- initially bare wurtzite ZnO(10-10), after adsorbing 4.5 HF per nm², 1.34 nm² cell: r2SCAN+rVV10 (remark: a rebuilt layer, which a real surface needn't reach; from a provisional projection) mean ICOHP of the intact back bonds to Zn before the modification (surface O bonded to 1 H of the added atoms) -2.56 eV, mean ICOHP of the intact back bonds to Zn after the modification (surface O bonded to 1 H of the added atoms) -1.67 eV